Computed values

SiH(NMe2)3 adsorbed on amorphous SiO2 with 4.1 OH per nm², molecular adsorption, coverage 0.69 nm⁻² | HSE06-D3//r2SCAN+rVV10 (remark: the same calculation in r2SCAN+rVV10 missed its lab check; one small patch, and a learned potential made the glass; the surface is metastable, as it has a lower form) | binding energy to the surface (negative if bound): -1.34 eV